Crystal; Space group; Case; Theory; Remark; Result
heavily H-doped α-Ga₂O₃ (R-3c), [H] = 6.5×10²⁰ cm⁻³ (1.04% of O sites); -; periodic dopants in charge state q = 0, undoped lattice parameters from r2SCAN, w/o SOC; LAK on r²SCAN geometries; not checked against measurements; n/ND 1
hexagonal La₂O₃; -; Si incorporated on the La sublattice complexed with a vacant O site, charge 0, spin 1/2, on the O site with 4 La at a mean 2.39 Å, about Cs symmetry, nucleus: O with 4 La at 2.36 to 2.41 Å, 4.66 Å from the atom with the most spin; hybrid DFT (HSE06); this charge is never the stable one; "isotropic ¹⁷O hyperfine constant A_iso -1.83 MHz; uniaxial hyperfine constant b of the oxygen-17 nucleus (A∥ = a + 2b) -1.67 MHz; local spin population from Voronoi analysis 0.027 electrons; PAW-sphere p spin population of the atom 0.007 electrons"
amorphous In-Ga-Zn oxide (In:Ga:Zn = 2:3:1); -; "O atom (bonded to 3 In and 1 Ga; 3.01 Å from the defect) at an O vacancy (charge 0; the missing O was bonded to 2 In and 2 Ga; nearest metals Ga at 1.7 Å, In at 1.9 Å, Ga at 2.6 Å, In at 2.7 Å and Ga at 3.6 Å)"; LAK on r²SCAN geometries; "such values missed their lab check; a learned potential made the glass"; ¹⁷O quadrupolar coupling constant C_Q -3.04 MHz
GaAs(110) surface without adsorbates; -; neutral B atom on Ga's site, surface cell area 1.35 nm²; ωB97M-V//r²SCAN+rVV10; r2SCAN+rVV10 missed its lab check; "surface segregation energy referenced to layer 6, negative if favored -0.05 eV; ΔE_seg(L6→L2), negative for favourable segregation -0.11 eV; segregation energy from the 6th to the 3rd atomic layer, negative if favorable -0.06 eV; E_seg(6→4), negative = favourable -0.02 eV"
breaking of the silicon-silicon bond in Si(SiH₃)(OH)₂-SiH₃ (a molecular model of silicon) by HF under aqueous conditions; -; associative attack at 1 molar etchant, with 2 more water molecules included explicitly; ωB97M-V/SMD//B3LYP-D4; this method missed its lab check; "E_elec(RC) rel. to isolated reactants -34.3 kJ mol⁻¹; electronic energy of the first saddle point (Si–F bond making with 2 H transfers) relative to the separated-reactant asymptote -1.4 kJ mol⁻¹; electronic energy of the intermediate adduct with respect to the isolated reactants -10.8 kJ mol⁻¹; second-TS electronic energy referenced to the separated reactants, Si-Si breaks with 2 H transferred 21.2 kJ mol⁻¹; electronic energy of the post-reactive complex measured from the reactants at infinite separation -166.0 kJ mol⁻¹"
wurtzite GaN; P63mc; W on Ga's site, charge +2, spin 1/2, about Cs symmetry, nucleus: Ga with 4 N at 1.92 to 2.03 Å, 3.27 Å from the atom with the most spin, mean of 2 alike; PBEsol on HSE06 geometries; the isotropic part lacks core polarization; "A_iso(⁶⁹Ga) 55.1 MHz; axial hyperfine coupling constant b of ⁶⁹Ga (with A∥ = a + 2b) 2.57 MHz"
F-terminated rutile TiO₂(110) with terminal and bridging fluorine densities of 5.2 and 5.2 nm⁻², respectively; -; etch step *TiF2 + *O + HF(g) + H2O(g) → *TiF2-F + *O-H + H2O(g) (HF splitting its H-F bond over TiF2 and O, with H2O as the proton's relay), before the step, one Ti at the site has bonded neighbors O at 1.86, 1.90, 1.90, 2.02 Å and F at 1.97, 1.97 Å, simulation cell area 1.15 nm²; HSE06-D3(BJ)//r²SCAN+rVV10; "not checked against measurements; sensitive to the slab's thickness; the product is barely a minimum; the surface is metastable, as it has a lower form"; ΔE from separated reactants to adsorbed products, prior to desorption 0.05 eV
Ni₃Si; Pm3̄m, No. 221; Rh in solid solution, chemical potentials bounded by the elemental phases or spontaneous vacancy formation, competing compounds not considered; DFT (r2SCAN); "this method missed its lab check; this route is in doubt"; "equilibrium Ea for Ni-vacancy-assisted diffusion from the ground-state site, Ni-rich 2.63 eV; activation energy for Ni-vacancy-mediated diffusion at equilibrium under Si-rich conditions, referenced to the most stable site 2.05 eV"
the reaction Ru(CH3)Cp(CO)2(g) + 23/4 NH3(g) → Ru(s) + 23/4 HCN(g) + 2 CO(g) + 37/4 H2(g) + 1/4 CH4(g); -; -; ωB97M-V with measured sublimation enthalpies; this method missed its lab check; ΔrH(298 K) 10.52 eV
P absorbed interstitially just under the Si-terminated NbSi₂(101̄2) surface; -; areal phosphorus concentration 1.0 nm⁻², lowest-energy configuration with the atom 2.15–4.3 Å below the surface; rev-vdW-DF2; metastable, as a structure with a displaced host atom lies over 1 eV lower; "vertical offset of P above the highest atoms of the clean substrate -4.46 Å; distance between P and the closest Si atom 2.21 Å; distance between P and the closest Nb atom 2.62 Å; net Bader charge of P -1.85 e"
amorphous oxide of In and Zn in the atomic ratio 5:1; -; "In atom (neighbours O at 2.10, 2.18, 2.23, 2.27 and 2.37 Å; H at 1.74 Å; nearest metal Zn at 3.14 Å; 1.74 Å from the defect) at interstitial H (charge -1; as H on metal; nearest metals In at 1.7 Å, In at 1.8 Å, In at 2.7 Å, Zn at 3.4 Å and Zn at 3.6 Å)"; DFT (r2SCAN); "not checked against measurements; a learned potential made the glass; usually not the lowest form at this charge; without the cell's charged background, about 0.2 eV higher per unit of positive charge; with the core hole its sign may differ"; "initial-state In 1s core-level shift (CLS) from the mean In binding energy in the defect-free film 0.24 eV; In 1s BE shift (initial state only, same atom, defective minus pristine) -0.01 eV"
monoclinic HfO₂(1̄11), starting from the bare surface, with 2 Br put in place of O at 3.1 per nm²; -; recoil ejection of HfBr from the surface, Hf at z_top − 2.50 Å (z_top = highest atom), HfBr kicked as one unit along the outward normal with its shared ligands, bonded to the surface via 4 Hf-O, 1 Hf-Br and 1 Br-Hf, A = 1.31 nm², T = 0 K, 27.44 eV recoil, single trajectory, fragment = kicked atoms + ligands that went with them − any that came off; r²SCAN molecular dynamics; -; "kinetic energy associated with the fragment's normal velocity at 13.03 fs 25.19 eV; kinetic energy associated with the fragment's normal velocity at 23.35 fs 22.37 eV; kinetic energy associated with the fragment's normal velocity at 36.22 fs 19.23 eV; kinetic energy associated with the fragment's normal velocity at 49.63 fs 16.31 eV; kinetic energy associated with the fragment's normal velocity at 65.52 fs 12.99 eV; kinetic energy associated with the fragment's normal velocity at 81.68 fs 10.48 eV"
HfO₄Zr; Pc, No. 7; N incorporated on the O sublattice complexed with Si incorporated on the Hf sublattice, polar orthorhombic phase, Hf and Zr in alternate (001) planes, charge +2, spin 1/2, on the O site with 2 Hf and 2 Zr at a mean 2.19 Å, about C1 symmetry, nucleus: Zr with 6 O at 2.00 to 2.17 Å and 1 N at 2.39 Å, 2.39 Å from the atom with the most spin; PBEsol on HSE06 geometries; "the isotropic part is numerically unsure by about 3 MHz; the isotropic part lacks core polarization"; isotropic hyperfine parameter a for zirconium-91 4.93 MHz
a-InGaZnO₄ (cooling rate 270 K/ps); -; "O atom (bonded to 1 In, 1 Ga and 2 Zn; 3.01 Å from the defect) at interstitial H (charge +1; as a hydroxyl; nearest metals Zn at 2.6 Å, In at 2.6 Å, In at 2.7 Å, Zn at 2.9 Å and Ga at 3.2 Å)"; DFT (r2SCAN); "such values missed their lab check; a learned potential made the glass; includes a lasting rearrangement of the glass"; "¹⁷O quadrupolar coupling constant C_Q -3.37 MHz; quadrupolar asymmetry parameter ηQ 0.65"
beta-Ga₂O₃; -; Mg incorporated on the Ga sublattice complexed with N incorporated on the O sublattice, charge +3, spin 1/2, on the O site with 3 Ga at a mean 1.91 Å and the Ga site with 6 O at a mean 2.00 Å, about C1 symmetry, nucleus: Ga with 4 O at 1.77 to 1.98 Å, 2.58 Å from the atom with the most spin; r²SCAN on HSE06 geometries; "the isotropic part lacks core polarization; in a test radical the isotropic part was over 25% off the all-electron value"; "A_iso(⁶⁹Ga) 91.7 MHz; axial hyperfine coupling constant b of ⁶⁹Ga (with A∥ = a + 2b) 7.59 MHz"
exchange reaction TaHCl₄(g) + BH₃(g) → TaH₂Cl₃(g) + BH₂Cl(g); -; -; collision-limit rate theory on PW6B95-D3(BJ)//ωB97X-D3(BJ); "not checked against measurements; no saddle was found, and the real rate may be far lower; the pair may be trapped as a complex"; "log10 k∞ at 100 °C (upper limit, k∞ in cm³ molecule⁻¹ s⁻¹) -15.0; log10 k∞ at 200 °C (upper limit, k∞ in cm³ molecule⁻¹ s⁻¹) -13.6; log10 k∞ at 300 °C (upper limit, k∞ in cm³ molecule⁻¹ s⁻¹) -12.6; log10 k∞ at 400 °C (upper limit, k∞ in cm³ molecule⁻¹ s⁻¹) -12.0"
amorphous mixed oxide of indium, gallium and zinc in the atomic proportions 3:1:1; -; O atom (of those within 4 Å) whose 1s level changes most at interstitial H (charge -1); HSE06 on r²SCAN geometries; "such values missed their lab check; a learned potential made the glass; some sites aren't minima in HSE06; some sites include a lasting rearrangement of the glass; most sites probably have a lower form"; "¹⁷O C_Q magnitude (mean of 32 sites) 4.01 MHz; lower end of the range of ¹⁷O C_Q magnitudes across 32 sites 1.97 MHz; largest absolute ¹⁷O NQCC (C_Q) of 32 oxygen sites 5.54 MHz; site-to-site variation in the absolute ¹⁷O quadrupole coupling constant C_Q (1σ, 32 sites) 1.13 MHz; ¹⁷O NMR quadrupolar coupling magnitude abs(C_Q), averaged over the 3 sites with 2 O–In and 1 O–Ga bonds each 4.90 MHz; ¹⁷O NMR quadrupolar coupling magnitude abs(C_Q), averaged over the 4 sites with 2 O–In and 1 O–Zn bonds each 4.64 MHz"
individual Au adatom at the Co(0001) B-step with triangular microfacets; -; -; RPBE; the same calculation in r2SCAN+rVV10 missed its lab check on barriers; "upper-terrace diffusion barrier (hopping) 0.060 eV; Ed for hopping along the lower side of the step edge 0.352 eV; energy barrier for an adatom at the upper step edge to hop down to the lower terrace 0.280 eV; ΔEES for the hopping mechanism, ETS(descent) − ETS(terrace) 0.135 eV; saddle-point energy for step descent by exchange relative to the terrace-diffusion saddle point 0.345 eV"
an O vacancy in amorphous In-Mg oxide (In:Mg = 5:1); -; -; DFT (r2SCAN); "a learned potential made the glass; probably too shallow; leaves out levels buried in the valence band; some of its traps are shallow in r2SCAN, and may ionise in a larger cell"; site-to-site standard deviation of the filled Kohn-Sham defect level, q = 0 0.27 eV
bare Al(111); -; ordered monolayer of the sulfonic acid C4H10O3S (R-SO3H → RSO3* + ½ H2, R = butyl); r²SCAN+rVV10 on rev-vdW-DF2 geometries; this kind of calculation missed its lab check; packing density with the lowest energy per molecule among 3.63, 4.15 and 4.84 4.15 molecules/nm²
Si(100)-(2×1) with every dimer capped by one OH and one H, the OH groups aligned on one side of the row; -; "surface Si atom (bonded to O and 2 Si, and to O of the adsorbate; 1.5 Å below the adsorbate-free surface's top heavy atom) beside reacted COS (inserted into a surface Si-Si bond), surface concentration Γ = 0.85 nm⁻²"; PBEsol ΔSCF on r²SCAN+rVV10 geometries; "its lab check passed, but had no case like this; the surface is metastable, as it has a lower form; other products may be lower"; "EB(Si 2p3/2) (adsorbate-free surface E_vac = 0, calibrated to one experimental line) 105.36 eV; ΔBE(Si 2p3/2) vs. the substrate peak 1.65 eV"
SiH₂I on Ni/Si-terminated NiSi(111) with preadsorbed acac (1.9 nm⁻²); -; 1.54 nm² cell, acac: acetylacetonate; r²SCAN+rVV10//rev-vdW-DF2; "the same calculation in rev-vdW-DF2 missed its lab check on clean surfaces; the clean surface's cell may differ in width"; ΔE_ads relative to the clean surface (positive = weaker adsorption) 0.14 eV
1T-HfS2; P-3m1; interstitial Ti; hybrid DFT (HSE06); "a lower state may be missing; a further charge may be stable; this method missed its lab check"; lowest stable charge state q 0.00 e
CF₃C(O)CCOH adsorbed on the Rh (100) facet; -; -; optB88-vdW//rev-vdW-DF2; the same calculation in rev-vdW-DF2 missed its lab check on binding energies; "adsorption Gibbs free energy ΔG_ads(T, p) at T = 200 °C and p = 10 Pa, harmonic approximation -2.87 eV; adsorption Gibbs free energy ΔG_ads(T, p) at T = 300 °C and p = 10 Pa, harmonic approximation -2.55 eV; adsorption Gibbs free energy ΔG_ads(T, p) at T = 400 °C and p = 10 Pa, harmonic approximation -2.23 eV"
thermal ALD of CuAl2 on Al/Cu-terminated θ-CuAl2(101) from [CuCl]3, then AlCl3, then H2; -; doses: 10 Pa for 2 s then 100 Pa for 10 s then 100 Pa for 10 s, with 5 s purges; a mean-field microkinetic model on RPBE//rev-vdW-DF2 (worse than guessing on published processes); "this model missed its lab check; growth may be false or begin too cold, as the functionals may put it too far downhill; growth from the precursor alone may be false; saturation is unsure, as dense layers rebuild the surface; no growth of CuAl2"; "net growth per cycle (GPC) of Al at 100 °C 0.00 atoms/nm²; net growth per cycle (GPC) of Cu at 100 °C 0.00 atoms/nm²; net growth per cycle (GPC) of Al at 200 °C 0.00 atoms/nm²; net growth per cycle (GPC) of Cu at 200 °C 0.013 atoms/nm²"
MgO; Fm3̄m, No. 225; B incorporated on the Mg sublattice complexed with Na incorporated on the Mg sublattice, charge -1, spin 1/2, about Cs symmetry, nucleus: O with 1 B at 1.57 Å and 5 Mg at 2.08 to 2.32 Å, 1.57 Å from the atom with the most spin; r²SCAN on HSE06 geometries; -; "quadrupolar coupling constant χ of oxygen-17 -4.20 MHz; local spin population from Voronoi analysis 0.041 electrons"
RhSi; Pnma; Os migration by the vacancy mechanism, on Rh's site, paired with a vacancy of Rh, axes b < a < c; optB86b-vdW on r²SCAN geometries; the same calculation in r2SCAN missed its lab check; Q at fixed vacancy concentration 2.94 eV
amorphous Si₃N₄ surface bearing 4.3 fluorine atoms and 4.3 NH groups per square nanometer; -; "etch step (*N)SiF3 + CF4(g) → *N(CF3) + SiF4(g) (CF4 breaking the last Si-N back bond; once the site has reacted with 2 HF), at the Si atom initially coordinated to three F at 1.57, 1.58 and 1.58 Å and one N at 1.67 Å, breaking the 1.67 Å bond, 1.16 nm² supercell"; rev-vdW-DF2//r²SCAN+rVV10; "not checked against measurements; its edge-sharing tetrahedra may be unusually reactive; one patch of a glass that a learned potential made; one site of one small amorphous model; the surface is metastable, as it has a lower form"; "net energy change from isolated reactants to isolated products -0.61 eV; reaction energy before product desorption (relative to isolated reactants) -0.87 eV; desorption energy of the gas-phase product 0.26 eV"
bare TiN(100) surface; -; ordered monolayer of the sulfonic acid C18H38O3S (R-SO3H → RSO3* + ½ H2, R = octadecyl); optB88-vdW on rev-vdW-DF2 geometries; "not checked against measurements; a small difference, which magnifies errors"; "reaction energy per additional molecule as coverage goes from 3.20 to 3.74 nm⁻² (negative if favourable) -4.4 eV; reaction energy per additional molecule as coverage goes from 3.74 to 4.48 nm⁻² (negative if favourable) -5.7 eV"
reactant complex of the gas-phase abstraction Cu(P(CH3)3)(acac) + OH → Cu(CH3C(O)CHC(CH2)O)(P(CH3)3) + H2O; -; "doublet; acac: acetylacetonate"; ωB97X-D3(BJ); -; "d(C–H) for the bond broken by the reaction 1.10 Å; MBO of the C–H bond that breaks in the reaction 0.96; O-H bond distance (bond that forms during the reaction) 5.06 Å; Mayer bond order (MBO) of the O–H bond created during the reaction 0.00"
HCl dissociation (HCl* → Cl* + H*) on Al/Rh-terminated RhAl(110) carrying 7.9 preadsorbed P per square nanometre; -; 1.01 nm² surface supercell; harmonic transition-state theory on rev-vdW-DF2; "this method missed its lab check on clean surfaces' barriers; the layer has a lower arrangement that the search missed; the surface itself rearranges; the search may have missed a lower arrangement of the layer"; "log₁₀ of the forward rate constant kf (s⁻¹) at 200 °C 12.0; log₁₀ of the forward rate constant kf (s⁻¹) at 300 °C 12.0; log₁₀ of the forward rate constant kf (s⁻¹) at 400 °C 11.9; log10 of the reaction probability per gas-surface collision at 300 °C -0.1"
pristine Ir(111); -; "band of the C-H stretch of CH3 bonded to C (the lower in wavenumber of 2 such; one mode per cell) at the reacting site after the step Pt(MeCp)Me3 → Pt(MeCp)Me2* + Me*, 1.0 nm² supercell"; r²SCAN+rVV10; "such values missed their lab check in r2SCAN+rVV10; other bonds also changed, which the equation doesn't show; the product may have lower forms"; "harm. freq. 2843 1/cm; anharmonic wavenumber ν̃_anh (Morse approximation) 2714 1/cm; ν̃_harm with H replaced by ²H 2067 1/cm"